Calculated properties

1. m-phase Hf0.5Zr0.5O2 (P21/c) containing barium at 6.25% and tungsten at 6.25% of all cations, cell and ions relaxed to zero stress, single Hf14Zr14Ba2W2O64 SQS cell: r2SCAN+rVV10 effective coordination number (ECN) of W 5.5, mean W bond length 1.910 angstrom, effective coordination number (ECN) of O 3.0, mean O bond length 2.099 angstrom